crystal & space group & theory & result \\
\hline
CuTaNbS4 & P3m1 & r²SCAN+rVV10 & unscreened plasma energy of free electrons 2.47 eV; least unscreened plasma energy over polarisations 0.40 eV; lowest plasmon 0.87 eV; width of clear window above plasmon 0.82 eV; sunlight absorbed by an opaque piece 66 %; daylight through a 10 nm film 44 % \\
Ba$_2$Al$_7$Si & P$\bar{4}$m2 & r2SCAN meta-GGA & unscreened plasma energy of free electrons 4.28 eV; least unscreened plasma energy over polarisations 1.37 eV; lowest plasmon 12.12 eV; sunlight absorbed by an opaque piece 39 %; daylight through a 10 nm film 14 %; width of hyperbolic range 0.03 eV \\
YRh$_6$Ge$_4$ & P$\bar{6}$m2 & r2SCAN meta-GGA & unscreened plasma energy of free electrons 3.14 eV; least unscreened plasma energy over polarisations 2.96 eV; lowest plasmon 19.00 eV; sunlight absorbed by an opaque piece 45 %; daylight through a 10 nm film 23 %; width of hyperbolic range 0.00 eV \\
ordered Zr$_{1.5}$Ti$_{0.5}$CSb & P3m1 & r2SCAN meta-GGA & unscreened plasma energy of free electrons 4.61 eV; least unscreened plasma energy over polarisations 3.51 eV; lowest plasmon 18.49 eV; plasmonic quality −ε1/ε2 at 633 nm 0.15; sunlight absorbed by an opaque piece 43 %; daylight through a 10 nm film 30 % \\
Nb$_2$RhSi$_2$ & C2/m & r2SCAN meta-GGA & unscreened plasma energy of free electrons 2.56 eV; least unscreened plasma energy over polarisations 2.38 eV; lowest plasmon 20.57 eV; sunlight absorbed by an opaque piece 44 %; daylight through a 10 nm film 19 %; width of hyperbolic range 0.00 eV \\
Hf$_4$ZrN$_6$ & Cmcm & r2SCAN meta-GGA & unscreened plasma energy of free electrons 3.54 eV; least unscreened plasma energy over polarisations 2.60 eV; lowest plasmon 15.16 eV; sunlight absorbed by an opaque piece 58 %; daylight through a 10 nm film 73 %; width of hyperbolic range 0.28 eV \\
HfBeSi & P6$_3$/mmc & r2SCAN meta-GGA & unscreened plasma energy of free electrons 2.87 eV; lowest plasmon 19.11 eV; sunlight absorbed by an opaque piece 46 %; daylight through a 10 nm film 23 %; width of hyperbolic range 0.00 eV; mean interband ε2 from 800 to 2500 nm 35 \\
Sc4AuGaC2 & P-6m2 & r2SCAN meta-GGA & unscreened plasma energy of free electrons 3.07 eV; least unscreened plasma energy over polarisations 0.98 eV; lowest plasmon 12.57 eV; sunlight absorbed by an opaque piece 49 %; daylight through a 10 nm film 24 %; width of hyperbolic range 0.00 eV \\
Li2Sn5 & P4/mbm & r2SCAN meta-GGA & unscreened plasma energy of free electrons 7.64 eV; least unscreened plasma energy over polarisations 7.56 eV; lowest plasmon 14.14 eV; plasmonic quality −ε1/ε2 at 633 nm 2.0; sunlight absorbed by an opaque piece 13 %; daylight through a 10 nm film 18 % \\
LaNiZn2Ga & P4/mmm & r2SCAN meta-GGA & unscreened plasma energy of free electrons 2.74 eV; least unscreened plasma energy over polarisations 2.67 eV; lowest plasmon 13.20 eV; sunlight absorbed by an opaque piece 47 %; daylight through a 10 nm film 19 %; width of hyperbolic range 0.00 eV \\
La$_3$Sb$_2$Te & P$\bar{3}$m1 & r²SCAN+rVV10 & unscreened plasma energy of free electrons 3.39 eV; least unscreened plasma energy over polarisations 3.28 eV; lowest plasmon 1.02 eV; width of clear window above plasmon 0.39 eV; sunlight absorbed by an opaque piece 64 %; daylight through a 10 nm film 42 % \\
La$_2$Ga$_2$Si & C2/m & r2SCAN meta-GGA & unscreened plasma energy of free electrons 2.76 eV; least unscreened plasma energy over polarisations 2.56 eV; lowest plasmon 13.18 eV; sunlight absorbed by an opaque piece 48 %; daylight through a 10 nm film 28 %; width of hyperbolic range 0.00 eV \\